Computed values

Within MACE-MPA-0 (machine-learned potential), a (10-10)-oriented Ti2N surface in P-31m, #162 (11.8 Å slab) is found to have a surface energy of 2.4 J/m2.
a (100)-oriented CaPdPtGe2 surface in P4/nmm, #129 (4.3 Å slab) was studied in DFT-r2SCAN, where its work function equals 3.9 eV.
Within r2SCAN+rVV10, a (100)-oriented PtNi3 surface in I4/mmm, #139 (5.4 Å slab) is found to have a density of states within about 0.2 eV of the Fermi level of 1.269 states/eV per atom, a spin polarisation near the Fermi level of -78.67 % and a largest spin moment on one atom of 0.975 μB.
Within DFT-r2SCAN, neutral molybdenum on the nickel site in MoCo2Ni in I4/mmm, #139 (relative to the pure elements, supercell of 32 atoms) (remark: doubtful: the cells may differ in a second way, such as a distortion that only some of them made, so their differences needn't come from the stated change) is found to have a formation energy of 0.6 eV.
Within DFT-r2SCAN, an arsenic-on-selenium substitution (site 2 of 2) in ordered ZnS0.625Se0.375 in Pmm2, #25 (on 1 of 6 sublattice sites) is found to have a lattice constant a of 3.855 Å, a lattice constant b of 15.60 Å, a lattice constant c of 5.500 Å, a mean distance from the doped site to its 4 nearest neighbours of 2.392 Å and a change in volume per atom of -0.175 %.
Within DFT-r2SCAN, neutral selenium on the yttrium site (next to 3 S and 3 Se) in Y6Se2S3 in P-1, #2 (calculated in a cell of 33 atoms) is found to have a mean outward shift of the defect site's first shell of neighbours of 0.236 Å and a largest shift of a host atom of 0.529 Å.
Within PET-OMat-S (machine-learned potential), Ca2IrZn6 in P-3m1 is found to have a volume of 18 Å³/atom.
a (001)-oriented CaTiF6 surface in Fm-3m, #225 (12.3 Å slab) was studied in HSE12s, where its calculated smallest direct gap equals 7.325 eV.